Simulation summary

Within r²SCAN, CaRu2Se5 [Pmmn] is found to have a magnetic moment of 0.00 μB/atom.

hexagonal LiBeBi [P6_3mc] was studied in r2SCAN+rVV10, where its magnetic moment equals 0.00 μB/atom.